First-principles data

Calculations on the (0001) surface of LaI (P63/mmc) (ending in half a plane of I over La) with r2SCAN+rVV10 yield a surface energy of 0.66 J/m2.

With r2SCAN meta-GGA, we obtain for the rhombohedral Mo₃S₃I(011̄2) surface (R3̄) (I (out of MoI) termination above S, Mo (out of MoI) and Mo) a surface energy of 0.40 J/m2.

Calculations on a configurationally random alloy of CdSe₁₋ₓTeₓ (x = 0.5) (P6₃mc) with r2SCAN+rVV10 yield an energy of formation of -0.61 eV/atom.

Calculations on Seᵢ in tetragonal AgCuGa₂Se₄ (I4̄) (in the growth that favours it most) with r2SCAN with HSE06 band edges yield a formation energy with Fermi level in mid gap of 1.79 eV.